crystal & system & theory & remark & direct multiphonon capture cross-section at 300 K (hole capture at charge 0) [cm²] \\
\hline
sphalerite (zinc sulfide) & sulfur antisite on the zinc site, N↑ − N↓ equivalent to 1 μB at q = +1 and 0 μB at q = 0 & DD-r2SCAN + one-dimensional multiphonon theory with HSE06 coupling & the carrier changes its orbital on the way; from an extrapolated curve; such values missed their lab check badly, and real capture can be far faster & 2.5e-15 \\